Computed values

Task: estimate the TASK result for a silicon dangling bond back-bonded to three O atoms with an S atom added, near the interface of SiO₂ on silicon(110) (4.3 Å into the amorphous SiO2 from interface 2) (remark: one site in one model; shallow levels aren't counted; a lower structure may be missing).
Answer: stable charge with the Fermi level at the VBM of Si 0.00 e and stable charge with the Fermi level at the CBM of Si -1 e

Q: What does HSE06 give for the point defect W(Hf) in orthorhombic HfO₂ (Pca2₁) (charge 0, spin 1, about C1 symmetry, nucleus: Hf with 7 O at 2.04 to 2.25 Å, 3.51 Å from the atom with the most spin) (remark: hardly checked against measurements for such a metal; the electron may be partly the host's own; the isotropic part lacks core polarization)?
A: The isotropic ¹⁷⁷Hf hyperfine coupling a is 5.60 MHz and the axial ¹⁷⁷Hf hyperfine coupling b (A∥ = a + 2b) is 0.34 MHz.

Task: estimate the r2SCAN result for wurtzite AlN co-doped with Zn (8.33% of cation sites) and Hf (8.33% of cation sites) ((0001) film at +2% biaxial strain, one quasi-random Al40Zn4Hf4N48 cell, lowest unconstrained path found for polarization reversal in 48 formula units) (remark: not checked against measurements).
Answer: switching barrier 69.6 meV per formula unit

Task: estimate the r2SCAN result for F on O's site next to a vacancy of Ge in alpha-quartz GeO2 (P3121) (charge -3) (remark: such values missed their lab check; an unsure alignment).
Answer: initial-state Ge 2p binding-energy shift from the perfect crystal (one atom 4.4 Å from the defect's centre) -1.91 eV, initial-state Ge 2p binding-energy shift from the perfect crystal (one atom 4.5 Å from the defect's centre) -1.91 eV, initial-state O 1s binding-energy shift from the perfect crystal (one atom 4.5 Å from the defect's centre) -2.02 eV, initial-state O 1s binding-energy shift from the perfect crystal (one atom 4.6 Å from the defect's centre) -1.96 eV, initial-state O 1s binding-energy shift from the perfect crystal (one atom 4.8 Å from the defect's centre, the 3rd highest in value of 3 sorts there) -2.30 eV and initial-state O 1s binding-energy shift from the perfect crystal (one atom 4.8 Å from the defect's centre, the 2nd highest in value of 3 sorts there) -2.13 eV

Task: estimate the PBEsol on r²SCAN geometries result for zinc diffusion via vacancies in hexagonal WC (P6̄m2) (on W's site, paired with a vacancy of W) (remark: not checked against measurements; activation energies built on it missed their lab check).
Answer: migration barrier (within the (001) plane) 3.31 eV, upper bound on the migration barrier (in all three dimensions) 4.27 eV and top of the highest hop in which the guest moves (above the lowest guest-vacancy pair) 1.21 eV

Task: estimate the r²SCAN+rVV10 result for the polar orthorhombic Pca21 phase of Hf₀.₅Zr₀.₅O₂ with selenium on 6.25% of the anion sites (stress-free, one quasi-random Hf16Zr16O60Se4 cell).
Answer: volume per cation site 34.98 Å³ and mean polar displacement of the anions from their fluorite sites 0.382 Å

Q: What does r2SCAN give for cleavage along a (111) plane doped with W at Ir sites in cubic Ir (Fm3̄m) (3.91 W per nm² or 1 per 4 primitive cells of the plane, neutral cell, cut between atomic planes 2.22 Å apart)?
A: The rigid separation energy (rigidly separated, far apart) is 5.494 J/m².

Task: estimate the r2SCAN result for Cu diffusion along the coincidence interface of Ru(0001) with Si-terminated 3C-SiC(111) (matched at 4:3 surface cells, rotated by 30°, SiC strained by 1.4% and 1.4%) (remark: this method missed its lab check; an idealized interface).
Answer: migration barrier of the pair of substitutional Cu and a vacancy on Ru sites (along [2-1-10]) 1.87 eV and migration barrier of the pair of substitutional Cu and a vacancy on Ru sites (along [01-10]) 1.87 eV